First-principles data

1. PtPdSi2 (space group Pmn21), at 12 GPa: DFT-PBEsol electronic DOS in a window of about ±0.2 eV centered on the Fermi energy 0.226 states/eV per atom
2. HfV3N4 (space group Cmmm): DFT-PBEsol electronic DOS in a window of about ±0.2 eV centered on the Fermi energy 0.702 states/eV per atom, spin polarization P close to the Fermi level 30.21 %, maximum site-projected spin moment 0.669 μB
3. ordered Ti0.8Zr0.2N (space group R-3m): DFT-PBEsol electronic DOS in a window of about ±0.2 eV centered on the Fermi energy 0.399 states/eV per atom
4. LuPtSn (space group P-62m): rSCAN electronic DOS in a window of about ±0.2 eV centered on the Fermi energy 0.297 states/eV per atom
5. Zr3Co3Ge2Si (space group P-6): RPBE electronic DOS in a window of about ±0.2 eV centered on the Fermi energy 0.677 states/eV per atom, spin polarization P close to the Fermi level 13.13 %, maximum site-projected spin moment 0.498 μB
6. LaYCuS4 (space group I4mm): DFT-PBEsol electronic DOS in a window of about ±0.2 eV centered on the Fermi energy 0.156 states/eV per atom
7. NbWS4 (space group Cm), +2.4% [001] uniaxial strain: GFN1-xTB (tight binding) electronic DOS in a window of about ±0.2 eV centered on the Fermi energy 0.727 states/eV per atom, E(ε) − E(0) 3.994 meV/atom, applied uniaxial stress (σ > 0 for tension) 3.196 GPa
8. Pb2ZrNbO6 (space group P4/mmm), relaxed from P4/mmm: rSCAN electronic DOS in a window of about ±0.2 eV centered on the Fermi energy 0.368 states/eV per atom
9. Sb2TiAlO6 (space group Pmm2), at a pressure of 2.5 GPa: DFT-PBE electronic DOS in a window of about ±0.2 eV centered on the Fermi energy 0.247 states/eV per atom, spin polarization P close to the Fermi level 46.22 %, maximum site-projected spin moment 0.441 μB
10. LaY (space group P3m1), [1-100], [11-20] shear strain component = +2.25%: MS2 electronic DOS in a window of about ±0.2 eV centered on the Fermi energy 1.540 states/eV per atom
11. PdNiSi2 (space group Pmc2_1), (100) biaxial strain, ε = -2%: DFT-PBE electronic DOS in a window of about ±0.2 eV centered on the Fermi energy 0.243 states/eV per atom, E(ε) − E(0) 6.839 meV/atom, ⟨σ∥⟩ (tension positive) -3.832 GPa
12. Pt2AgZn (space group P4/mmm): DFT-PBEsol electronic DOS in a window of about ±0.2 eV centered on the Fermi energy 0.332 states/eV per atom, mean carrier speed at the Fermi energy 9.274 10⁵ m/s